formula, space group, system, method, remark, result
ordered VSi0.5Ge0.5, "Pmmm, orthorhombic", -, PET-OMAD-S (machine-learned potential), -, lowest optical phonon at the zone centre (negative if imaginary) -79.77 cm⁻¹
3R-Nb2CS2, -, -1.6% strain applied along the [11-20] axis, r2SCAN+D3(BJ), -, "density of states within about 0.2 eV of the Fermi level 0.298 states/eV per atom; energy relative to the unstrained cell 3.406 meV/atom; uniaxial stress, positive in tension -4.413 GPa"
MoZrW2C4, "P2/m, monoclinic", -, r2SCAN+SOC, -, energy of formation -0.15 eV per atom
V2MoSe8, "Cmm2, orthorhombic", -, PBEsol, -, energy of formation -0.16 eV per atom
AuTlI4, "C2/m, monoclinic", P = 2 GPa, HSE06, -, onset of strong absorption (10 per μm) 1.603 eV; reflectance at 589 nm 35.49 %; refractive index at 589 nm 2.822; extinction coefficient at 589 nm 1.700; refractive index at 193 nm 1.808; extinction coefficient at 193 nm 1.840
C20H17N3O3, "P1, triclinic", P = 4 GPa, TPSS, doubtful, mean electron mass 4.77 electron masses
ordered CdS0.8Se0.2, "I4/m, tetragonal", -, PET-OMat-S (machine-learned potential), -, elastic constant C44 32.41 GPa; Poisson's ratio (Hill average) 0.296; longitudinal speed of sound in a polycrystal 4.385 km/s; transverse speed of sound in a polycrystal 2.362 km/s; elastic Debye temperature 282.6 K
ordered Sc3Sb2Se0.5S0.5, "C2, monoclinic", -, PBEsol, -, energy of formation -1.23 eV per atom
IrCu3Al6, "P3m1, trigonal", -, PET-OMat-S (machine-learned potential), without LO-TO splitting, top optical phonon 375 cm⁻¹
SrCaAsN, "Cmcm, orthorhombic", -, PBEsol, -, density of states within about 0.2 eV of the Fermi level 0.374 states/eV per atom
Fe3ZnGe2, P6/mmm, -, r2SCAN, doubtful, energy of formation 0.04 eV per atom
Zr4Ti4CuAg3, "Cm, monoclinic", "biaxial ε_∥ = -1.5%, (010) plane", PBEsol, -, calculated band gap 0.00 eV
Ru4O5, "Cmcm, orthorhombic", -, HSE12s, -, volume 10.4 Å³ per atom
ClI, P21/c, -, rev-vdW-DF2, -, volume 34.6 Å³ per atom
TiCo2IrSi5, "P3m1, trigonal", "biaxial ε_∥ = +0.5%, (0001) plane", HSE06, -, calculated band gap 0.00 eV
Pt5Ag, "P4/mmm, tetragonal", "biaxial ε_∥ = +1.6%, (100) plane", WC, -, density of states within about 0.2 eV of the Fermi level 1.468 states/eV per atom